Within RPA, on RPBE's structures, the (0 1 0) surface plane of orthorhombic MgPdSi (Pnma, orthorhombic) (sites: 2) is found to have an adsorption energy ΔE$_{ads}$ of H at the random-phase approximation (RPA) level of -0.24 eV, a CO adsorption energy E$_{ads}$ calculated within the random-phase approximation (RPA) of -0.66 eV and a RPA adsorption energy of H relative to that of CO of 0.42 eV. Within r2SCAN, orthorhombic PaSeSi (Pnma, orthorhombic) is found to have a maximum atomic magnetic moment μ$_{max}$ of 0.67 μ_B, a J$_s$ of 0.00 T and a FM stabilisation energy against the most favourable competing order of -16 meV per magnetic atom. Within r2SCAN, monoclinic Ag$_2$CdS$_3$SiTe (Cm, monoclinic) is found to have an average volume per atom of 24.2 Å^3/atom. Zr3InC2Bi (P3m1) was studied in r2SCAN, where its theoretical density equals 7.95 g/cc, its cohesive energy per atom equals 6.02 eV atom⁻¹ and its density of states at the Fermi level equals 0.30 per eV per atom. The (0 0 1) surface plane of tetragonal AgAu$_{11}$Cu$_{10}$Pd$_2$ (P4mm, tetragonal) (slab: large) was studied in RPBE, where its DFT (RPBE) adsorption energy for O* equals 2.68 eV, its RPBE-calculated adsorption energy E$_{ads}$ for OOH equals 4.33 eV and its DFT-RPBE adsorption energy of atomic oxygen minus that of OOH equals -1.64 eV. The (10-1) surface of NiIrGe2 (P21/c) (no spin) was studied in r²SCAN+rVV10, where its vacuum work function equals 4.74 eV. Within r2SCAN, the (0 0 1) surface plane of triclinic AsGe$_{16}$MoSi$_{31}$Sn$_{15}$ (P1, triclinic) is found to have an E$_{surf}$ of 1.00 J/m^2. Within r²SCAN+U, KCu3O4 (P4/mmm) is found to have an E$_f$ of -0.94 eV atom⁻¹. monoclinic CsSbSe$_2$ (C2/c, monoclinic) was studied in HSE06, where its computed direct gap E$_g$^dir equals 2.33 eV and its computed band gap including spin-orbit coupling equals 2.24 eV. Cu6Ge5O14(CO4) (P-1) was studied in r²SCAN+U, where its bulk modulus B$_0$ equals 74 GPa. Within r2SCAN, the (1 1 0) surface plane of tetragonal HoO$_6$OsSr$_2$ (I4/m, tetragonal) is found to have an E$_{surf}$ of 1.26 J/m^2. Within r2SCAN, KC3ON4H (C2/c) is found to have a G of 14 GPa and a tensile modulus of 35 GPa. tetragonal Al$_3$Be$_2$Li$_3$Mg$_2$S$_{10}$ (I$\bar{4}$2d, tetragonal) was studied in G0W0 from r²SCAN, where its computed direct bandgap E$_g$,dir (G0W0 with SOC) equals 5.36 eV and its computed G₀W₀+SOC gap difference E$_g$(direct) − E$_g$(fundamental) equals 0.00 eV. Within r2SCAN, monoclinic HfN$_3$Sm$_2$ (C2/m, monoclinic) is found to have a bulk modulus B$_0$ of 194 GPa. Within HSE06, monoclinic AuNb$_2$O$_8$Ta (C2/c, monoclinic) is found to have a computed E$_g$ of 2.88 eV. Bi31CmO16Se32 (P4mm) was studied in r²SCAN+rVV10, where its theoretical density equals 8.27 g/cc, its E$_{compound}$ − E$_{competing}$ phases equals 52 meV atom⁻¹ and its cohesive energy per atom equals 3.48 eV atom⁻¹.